{"compound": "C54 TiSi2(001)/C/C54 TiSi2(001) stack with an interfacial C coverage of 3.4 atoms/nm²", "system": "listed from the bottom up, close-packed rows parallel, with a the shortest axis and c the longest", "method": "RPBE", "remark": "the same calculation in r2SCAN missed its lab check; an idealized interface", "separation energy per unit area at the weakest plane [J/m^2]": 2.41}
{"compound": "(221)[1-10] Σ9 symmetric tilt grain boundary in fcc copper", "method": "r2SCAN", "remark": "not checked against measurements", "separation work [J/m^2]": 2.66}
{"compound": "Σ33 (714)[11-2] STGB in CsCl-type RhAl", "method": "r2SCAN", "remark": "not checked against measurements", "separation work [J/m^2]": 2.95}
{"compound": "Σ5 (210)[001] symmetric tilt grain boundary in CsCl-type IrAl", "method": "PBEsol", "remark": "not checked against measurements", "separation work [J/m^2]": 3.73}